Calculated properties

| compound | case | method | remark | energy change on reaction, starting from the free gas and the gas-free glass (negative when favoured) [eV] |
|---|---|---|---|---|
| SiOₓ (amorphous, x = 1.5, cell formula Si44O66) | reaction Si-Si + H2 → Si-H + H-Si of one molecule with one Si-Si bond, mean over 2 typical bonds | r2SCAN on r2SCAN+rVV10 geometries | the same calculation in r2SCAN+rVV10 missed its lab check on reaction energies; the glass is a bond-switching model | 0.63 |